DFT results

Ba substituting for La in LaY2AlC (space group P2/m) (1 in 6) was studied in HSE06, where its energy of substitution equals 2.04 eV. Within TM, La substituting for Ba in BaPt2Zn2 (space group I4/mmm) (1 in 5) (remark: doubtful: it includes the strain energy of another functional's geometry) is found to have an energy of substitution of -0.92 eV. Ag substituting for Mg in MgYCu (space group C2/m) (1 in 12) was studied in HSE06, where its energy of substitution equals -0.16 eV. Within HSE06, a silicon-for-gallium substitution (Si$_{\mathrm{Ga}}$) (site 1 of 3) in orthorhombic Sc$_{4}$Ga$_{3}$Ge (space group Pmm2) (sublattice concentration 1/12) is found to have an energy of substitution of -0.51 eV. A niobium-for-platinum substitution (Nb$_{\mathrm{Pt}}$) in L12 Pt$_{3}$Ag (sublattice concentration 1/24) was studied in PBEsol, where its energy of substitution equals -2.05 eV. A tin-for-vanadium substitution (Sn$_{\mathrm{V}}$) in trigonal VWTaC$_{3}$ (space group P3m1) (sublattice concentration 1/4) was studied in r2SCAN-L (remark: doubtful: it includes the strain energy of another functional's geometry), where its energy of substitution equals 5.21 eV. Within SOGGA, a strontium-for-molybdenum substitution (Sr$_{\mathrm{Mo}}$) in Cr3Si-type trimolybdenum silicide (sublattice concentration 1/24) is found to have an energy of substitution of 4.96 eV. A germanium-for-tantalum substitution (Ge$_{\mathrm{Ta}}$) in monoclinic indium orthotantalate (sublattice concentration 1/4) was studied in LDA (remark: doubtful: it includes the strain energy of another functional's geometry), where its energy of substitution equals 6.70 eV. Within vdW-DF-cx, W substituting for Zn (site 1 of 3) in alpha-Zn3P2 (space group P42/nmc) (1 in 24) (remark: doubtful: it includes the strain energy of another functional's geometry) is found to have an energy of substitution of 2.24 eV. Within optB88-vdW, a cobalt-for-silver substitution (Co$_{\mathrm{Ag}}$) in tetragonal AgZn$_{2}$GaO$_{4}$ (space group I$\bar{4}$2m) (sublattice concentration 1/4) (remark: doubtful: it includes the strain energy of another functional's geometry) is found to have an energy of substitution of 0.25 eV. Within PBEsol, a titanium-for-niobium substitution (Ti$_{\mathrm{Nb}}$) in hexagonal Nb$_{2}$Mn$_{3}$Ge (space group P6$_{3}$/mmc) (sublattice concentration 1/12) is found to have an energy of substitution of -0.32 eV. A bromine-for-ruthenium substitution (Br$_{\mathrm{Ru}}$) in FeSi-type ruthenium monosilicide (sublattice concentration 1/16) was studied in LDA (remark: doubtful: it includes the strain energy of another functional's geometry), where its energy of substitution equals 4.91 eV. A strontium-for-potassium substitution (Sr$_{\mathrm{K}}$) in orthorhombic CsKSb$_{3}$ (space group Fmmm) (sublattice concentration 1/6) was studied in PET-OMat-S (machine-learned potential), where its energy of substitution equals -0.91 eV. Within HSE06, an aluminum-for-mercury substitution (Al$_{\mathrm{Hg}}$) in rhombohedral Cd$_{2}$HgZnTe$_{4}$ (space group R3m) (sublattice concentration 1/4) (remark: doubtful) is found to have an energy of substitution of 0.38 eV. A magnesium-for-titanium substitution (Mg$_{\mathrm{Ti}}$) in trigonal TiNbSi (space group P31m) (sublattice concentration 1/9) was studied in rev-vdW-DF2 (remark: doubtful: it includes the strain energy of another functional's geometry), where its energy of substitution equals 0.86 eV. Within r2SCAN+D3(BJ), a phosphorus-for-tellurium substitution (P$_{\mathrm{Te}}$) (site 3 of 3) in monoclinic zirconium tritelluride (space group P2$_{1}$/m) (sublattice concentration 1/24) is found to have an energy of substitution of 1.63 eV.